According to DD-PBE0 on HSE06 geometries, the Ti_Hf–S_O pair in monoclinic HfO2 (charge -2, spin 1, on the O site with 3 Hf at a mean 2.08 Å, about C1 symmetry, nucleus: Ti with 6 O at 2.16 to 2.31 Å and 1 S at 2.33 Å, part of the defect and with the most spin) (remark: transition-metal guests' couplings missed their lab check; the orbital term is left out, and may be large) has an axial ⁴⁷Ti hyperfine coupling b (A∥ = a + 2b) of -2.93 MHz.